DFT results

Compound & Symmetry & Functional & Energy of formation [eV/atom] \\
\hline
Bi$_4$NiPt$_3$Ti$_3$ & No. 8 & HSE06 & -0.59 \\